TiGeO4 in I-4m2 | DD-r2SCANH | calculated band gap 4.52 eV